First-principles data

| formula | symmetry | system | functional | remark | result |
|---|---|---|---|---|---|
| zinc-blende boron nitride | - | Be-Be pair (BeB–BeB) | HSE06 | a level of Be_B–Be_B(0) may be missing; another spin is within 0.1 eV | net magnetic moment of the defect with charge 0 0 μB |
| monoclinic ZrO2 | P21/c | Ga on Zr's site next to Y on Zr's site | HSE06 | - | net magnetic moment of the defect with charge -2 0 μB |
| monoclinic HfO2 | P21/c | La on Hf's site next to Nb on Hf's site | HSE06 | - | net magnetic moment of the defect with charge +2 2 μB; net magnetic moment of the defect with charge +1 1 μB; net magnetic moment of the defect with charge 0 0 μB; net magnetic moment of the defect with charge -1 1 μB; net magnetic moment of the defect with charge -2 2 μB |
| 4H-SiC | P63mc | As on Si's site next to interstitial C | HSE06 | another spin is within 0.1 eV | net magnetic moment of the defect with charge +1 2 μB |
| A-type lanthanum sesquioxide | - | Si-vacancy pair (SiLa–VLa) | HSE06 | Si_La–v_La can rearrange into a lower defect | net magnetic moment of the defect with charge -2 0 μB |
| α-aluminum(III) oxide | - | Ca-Zr pair (CaAl–ZrAl) | HSE06 | - | net magnetic moment of the defect with charge +2 2 μB; net magnetic moment of the defect with charge +1 1 μB; net magnetic moment of the defect with charge 0 0 μB; net magnetic moment of the defect with charge -1 1 μB; net magnetic moment of the defect with charge -2 2 μB |
| GaAs (gallium monoarsenide) | - | Be-Ga pair (BeGa–GaAs) | HSE06 | - | net magnetic moment of the defect with charge 0 1 μB; net magnetic moment of the defect with charge -1 0 μB; net magnetic moment of the defect with charge -2 1 μB |
| monoclinic gallium sesquioxide | - | Hf-O pair (Hf_Ga–O_i) | HSE06 | - | net magnetic moment of the defect with charge +2 1 μB; net magnetic moment of the defect with charge +1 0 μB; net magnetic moment of the defect with charge -1 0 μB |